Calculated properties

1. AlAs (F-43m) at a substitutional Ge doping level of 3.4×10²⁰ cm⁻³ (Al-site dopant fraction x = 1.56%), periodic array of neutral dopants, at the undoped r2SCAN lattice, no spin-orbit coupling: LAK on r2SCAN geometries (remark: not checked against measurements) ΔE_VBM (doped minus undoped, host cores aligned) -0.007 eV, spectral weight retained by the valence band edge 100 %, Ge contribution to the valence band maximum 0.4 %, VB edge exchange splitting (minority spin minus majority spin) 0.007 eV, CBM shift upon doping, with host-core alignment -0.013 eV, unfolded spectral weight of the conduction band minimum 99 %
2. Cd-substituted AlSb (F-43m, Al-site dopant fraction 6.25%, dopant concentration 1.1×10²¹ cm⁻³), periodic array of neutral dopants, at the undoped r2SCAN+rVV10 lattice, no spin-orbit coupling: TASK on r2SCAN geometries (remark: not checked against measurements) ΔE_VBM (doped minus undoped, host cores aligned) 0.184 eV, spectral weight retained by the valence band edge 89 %, Cd contribution to the valence band maximum 3.6 %, CBM shift upon doping, with host-core alignment 0.094 eV, unfolded spectral weight of the conduction band minimum 97 %, Cd contribution to the conduction band minimum 2.3 %
3. SiGe (F-43m) at a substitutional O doping level of 3.7×10²⁰ cm⁻³ (Si-site dopant fraction x = 1.56%), ordered alloy, periodic array of neutral dopants, at the undoped r2SCAN lattice, site symmetry 3m, no spin-orbit coupling: TASK on r2SCAN geometries (remark: not checked against measurements; another form is close in energy, and other methods may prefer it) ΔE_VBM (doped minus undoped, host cores aligned) -0.054 eV, spectral weight retained by the valence band edge 90 %, O contribution to the valence band maximum 0.9 %, CBM shift upon doping, with host-core alignment 0.052 eV, unfolded spectral weight of the conduction band minimum 91 %, O contribution to the conduction band minimum 0.6 %
4. R3m-structured InGaZnO₄ with 7.7×10²⁰ Pb atoms per cubic centimeter in place of 6.25% of its Ga atoms, crystal with Ga and Zn in separate layers, periodic array of neutral dopants, at the undoped r2SCAN lattice, no spin-orbit coupling: TASK on r2SCAN geometries (remark: not checked against measurements) ΔE_VBM (doped minus undoped, host cores aligned) 0.017 eV, spectral weight retained by the valence band edge 97 %, Pb contribution to the valence band maximum 0.0 %, VB edge exchange splitting (minority spin minus majority spin) 0.013 eV